Simulation summary

Crystal  Space group  Case  Theory  Remark  Result
Ta3Ru3Pd2  Pmmm  -0.75% biaxial strain in the (100) plane  WC  -  density of states within about 0.2 eV of the Fermi energy 0.743 states/eV per atom
C10H12As2  P-1  -  rVV10  -  min. optical phonon freq. at Γ (imag. as negative) 33.36 cm^-1
antiperovskite Ba3SnO  Pm-3m  +2.4% biaxial strain in the (110) plane  DFT-PBEsol  -  strain energy 9.217 meV per atom; average of the two in-plane principal stresses (tension taken as positive) 1.950 GPa
BaAgGa3  I4mm  -  AM05  -  density of states within about 0.2 eV of the Fermi energy 0.416 states/eV per atom
RhNiAl  P3m1  -  DFT-r2SCAN  doubtful  V/N 13.1 Å3/atom
GeSiO4  P-42_1m  ε_biax = +0.8% in the (100) plane  DFT-PBEsol  -  min. optical phonon freq. at Γ (imag. as negative) 190.2 cm^-1; average ε_∞ 3.932; static refractive index n(0) averaged over directions 1.983
Mn2FePtPd2  P4mm  uniaxial strain ∥ [110]: +1.5%  DFT-r2SCAN  not the ground state  lattice constant a 2.885 Å; length of lattice vector c 10.59 Å; density ρ 10.81 g/cc; nearest-neighbor distance averaged over all atoms 2.668 Å; minimum first-shell distance around Fe 2.639 Å; maximum first-shell bond length around iron 2.885 Å
RbCdCO3H  P-6m2  -  DFT-r2SCAN  -  V/N 14.4 Å3/atom